| Formula | Space group | Functional | Real permittivity ε′ at 633 nm | Im(ε) at 633 nm |
|---|---|---|---|---|
| Sc<sub>6</sub>GaP<sub>2</sub>S<sub>3</sub> | C2/m, no. 12 | r²SCAN | 1.9 | 10 |
| Sc<sub>2</sub>Ag<sub>4</sub>In<sub>3</sub> | P-3m1, no. 164 | r²SCAN | -2.2 | 20 |
| Ta<sub>3</sub>Mo | Cmmm, no. 65 | r²SCAN | -2.0 | 15 |
| SrRhAgAs | P4/nmm, no. 129 | r²SCAN | -3.3 | 9.5 |